Formula & Space group & Functional & Result \\
\hline
Sc5Sb2P & Pnma & r2SCAN meta-GGA & DOS at EF 0.66 per eV per atom \\
Ba2Nb2TeO10 & Pbca & r2SCAN meta-GGA & 5p-projected electron count per Te site in the occupied bands 1.2; mean energy of the filled tellurium 5p states measured from the valence band edge -5.01 eV; 2p-projected electron count per O site in the occupied bands 5.0; mean energy of the filled oxygen 2p states measured from the valence band edge -1.80 eV \\
C5H8FNO2 & P212121 & r2SCAN+rVV10 & C11 25.5 GPa; C12 15.9 GPa; C13 25.0 GPa; C22 38.3 GPa; C23 16.9 GPa; C33 46.7 GPa \\
RuPd7 & Fm-3m & r2SCAN meta-GGA & maximum spin moment within an atomic sphere 2.19 μB \\
ordered Cu3Sn0.5Si0.5 & Pmm2 & r2SCAN meta-GGA & Cu–Cu nearest-neighbor distance 2.49 Å; Cu–Si nearest-neighbor distance 2.53 Å; Cu–Sn nearest-neighbor distance 2.66 Å \\
Y3AuZn3 & Imm2 & r2SCAN meta-GGA & Fermi-level density of states g(EF) in the presence of SOC 0.73 per eV per atom \\
NaAg2GeF8 & P2/m & r2SCAN+rVV10 & volume 14 Å^3/atom \\
Ta2Ga3Al & C2/m & r2SCAN meta-GGA & DOS at EF 0.29 per eV per atom \\